According to PBEsol ΔSCF on r²SCAN geometries, a silver substitutional in diamond-cubic germanium (Fd3̄m) (at the measured lattice, charge +1, atom: Ge with 1 Ag at 2.43 Å and 3 Ge at 2.44 Å, 2.4 Å from the defect) (remark: such values missed their lab check; the ground state's spin is unsure; one k-point can split like atoms by about 0.3 eV; less sure, as charge may have moved towards the hole) has an E_B(Ge 2p) − E_B(Ge 2p, perfect crystal) of -0.53 eV.

According to PBEsol ΔSCF on HSE06 geometries, a Ge atom (bonded to 3 Si at 2.40 to 2.66 Å and 1 Ge at 2.44 Å; 3.5 Å from the defect's centre; 0.9 Å into the Si0.5Ge0.5 from the interface) at a Ge vacancy (charge -2; 3.5 Å into the Si0.5Ge0.5 from the interface) in a stack of pseudomorphic Si₀.₅Ge₀.₅/Si(001) (remark: atoms' shifts narrowly missed their lab check; one small model of the interface) has a Ge 2p core-level shift relative to the mean binding energy inside defect-free Si₀.₅Ge₀.₅ of -0.76 eV, an initial-state contribution to the Ge 2p core-level shift relative to the mean line position inside defect-free Si₀.₅Ge₀.₅ of -0.68 eV and a total Ge 2p BE shift minus its initial-state part (ref. mean line inside defect-free Si₀.₅Ge₀.₅) of -0.08 eV.

At the r²SCAN ΔSCF level, Ca on Al's site next to Ge on Al's site in wurtzite AlN (P63mc) (charge 0, atom: Ge with 4 N at 1.81 to 1.89 Å, part of the defect) (remark: such values missed their lab check) shows a Ge 2p binding energy minus that of germanium substituting for aluminum in charge state +1 of -0.63 eV, an initial-state contribution to the Ge 2p core-level shift relative to substitutional Ge on the Al site in charge state +1 of -0.63 eV and a Ge 2p XPS shift due to final-state effects (referenced to germanium substituting for aluminum in the +1 charge state) of 0.00 eV.